Computed values

| crystal | case | theory | remark | in-plane IR intensity per cell (x + y) [km/mol] |
|---|---|---|---|---|
| α-cristobalite SiO2(101) with 4.9 single silanols per nm² | band of the Si-O stretch of OH bonded to Si (2 modes per cell) at the reacting site before the step O-Ru(EtCp)* + N2H4 → O-Ru(NHNH2)* + EtCpH (earlier: Ru(EtCp)(dmpd) binds at O-H and loses dmpd as Hdmpd; dmpd = 2,4-dimethylpentadienyl), 1.6 nm² cell | DFT (PBEsol) | not checked against measurements; another conformer than in r2SCAN+rVV10; rough, from few k-points | 360 |